Calculated properties

Calculations on the initial uptake of bis(tert-butylimido)bis(dimethylamido)molybdenum after the inhibitor 3-hexyne (100 Pa; a layer with a one-molecule gap in each cell wherever it stays) on bare W(110) vs. amorphous Si<sub>3</sub>N<sub>4</sub>, NH<sub>2</sub> and NH densities 4.3 and 4.3 nm⁻² (P<sub>prec</sub> = 10 Pa) with transition-state theory on r2SCAN+rVV10 (no better than guessing on published processes) (remark: this method missed its lab check on sticking probabilities; first steps on ideal surfaces, not a film's selectivity; one patch of a glass that a learned potential made; the limits are for a further step that takes 1 s or no time; the slab has a lower form; this approach missed its lab check on selectivity; uptake on W(110) is rough) yield a lower bound on log10 of the ratio of uptake rates, W(110) to Si<sub>3</sub>N<sub>4</sub>, at 150 °C of -55.3, a lower bound on log10 of the ratio of uptake rates, W(110) to Si<sub>3</sub>N<sub>4</sub>, at 250 °C of -45.0, a lower bound on log10 of the ratio of uptake rates, W(110) to Si<sub>3</sub>N<sub>4</sub>, at 350 °C of -38.0, an upper bound on log10 of the uptake-rate ratio, W(110) to Si<sub>3</sub>N<sub>4</sub>, at 150 °C of -42.8, an upper bound on log10 of the uptake-rate ratio, W(110) to Si<sub>3</sub>N<sub>4</sub>, at 250 °C of -34.9 and an upper bound on log10 of the uptake-rate ratio, W(110) to Si<sub>3</sub>N<sub>4</sub>, at 350 °C of -29.5.